Computed values

crystal & symmetry & system & experiment & method & remark & result \\
\hline
IrTi$_4$Al$_5$ & P4/mmm & - & - & PET-MAD-S 1.6 (machine-learned potential) & - & elastic constant C44 106.4 GPa; Poisson's ratio (Hill average) 0.248; longitudinal speed of sound in a polycrystal 6.396 km/s; transverse speed of sound in a polycrystal 3.702 km/s; elastic Debye temperature 488.6 K \\
V3S4Se2 & P3m1 & - & - & r2SCAN+D3(BJ) & - & formation energy -1.00 eV/atom \\
rhombohedral LaCuO$_3$ & - & +0.5% (0001) biaxial strain & - & SevenNet-0 (machine-learned potential) & - & energy relative to the unstrained cell 0.417 meV/atom; mean in-plane stress, positive in tension 1.133 GPa \\
CdTeMoO$_6$ & P$\bar{4}$2$_1$m & uniaxial strain ε = +3% along [110] & unstrained CdTeMoO6 (tetragonal, P-421m): band gap 3.59 eV & PBE0 & - & calculated band gap 5.01 eV \\
Bi-IV & Cmce & -1% uniaxial strain along [010] & Bi (phase not stated): band gap 0.8 eV (monolayer, planar honeycomb bonded to SiC(0001), topologically nontrivial gap) & HSEsol & - & calculated band gap 0.00 eV \\
MgZn7Se8 & I-42m & - & - & PET-OMat-S+D3(BJ) (machine-learned potential) & - & volume 23.1 Å³/atom \\
Ta2TiCo9 & R3m & - & - & MACE-MPA-0 (machine-learned potential) & - & bulk modulus 220 GPa \\
YCuO$_3$ & R$\bar{3}$c & - & - & DFT (PBEsol) & without LO-TO splitting & highest zone-center phonon frequency 623 cm-1 \\
ordered Si$_{0.5}$Sn$_{0.5}$ & I$\bar{4}$m2 & - & - & revTPSS & doubtful: it includes the strain energy of another functional's geometry & formation energy 0.24 eV/atom \\
CuO$_2$F & C222$_1$ & (001) plane strained biaxially by -3%, remaining dimensions unchanged & - & vdW-DF-C09 & - & density of states within about 0.2 eV of the Fermi level 0.218 states/eV per atom; energy relative to the unstrained cell 13.27 meV/atom; mean in-plane stress, positive in tension -7.657 GPa \\
CClF$_3$ & Cmc2$_1$ & under 4 GPa & - & r2SCAN+D3(BJ) & without LO-TO splitting & highest zone-center phonon frequency 1171 cm-1 \\
ScTe & P6$_3$/mmc & +0.75% (10$\bar{1}$0) biaxial strain & - & HSE06 hybrid DFT & - & density of states within about 0.2 eV of the Fermi level 0.434 states/eV per atom; energy relative to the unstrained cell 0.941 meV/atom; mean in-plane stress, positive in tension 0.791 GPa \\
Ca$_2$ScBiO$_6$ & R$\bar{3}$ & - & - & HSE06+BSE & - & binding energy of the lowest direct exciton 0.885 eV; refractive index at 589 nm with excitons 2.188 \\
KSbBr$_4$ & C2/m & - & - & DFT-LDA & - & hole mass (harmonic mean over directions) 0.902 m_e \\
Cs$_5$AuO$_2$Te & P4/mmm & uniaxial strain ε = -1.5% along [001] & - & DFT (PBEsol) & doubtful & hole mass (harmonic mean over directions) 1.634 m_e \\
CdHg$_2$S$_2$Se & Cmc2$_1$ & - & - & PET-MAD-S 1.6 (machine-learned potential) & - & volume 27.0 Å³/atom \\